{"formula": "BaCa2Al", "sg": "P4/mmm", "xc": "HSE06", "Debye temperature derived from elastic moduli [K]": 213.1}
{"formula": "monoclinic CdAt3", "sg": "C2", "xc": "PBEsol", "Debye temperature derived from elastic moduli [K]": 72.44}
{"formula": "CdZn5S3Se3", "sg": "P3m1", "xc": "PBEsol", "Debye temperature derived from elastic moduli [K]": 284.0}
{"formula": "In2Ga3As2Sb3", "sg": "Imm2", "xc": "PBEsol", "Debye temperature derived from elastic moduli [K]": 241.4}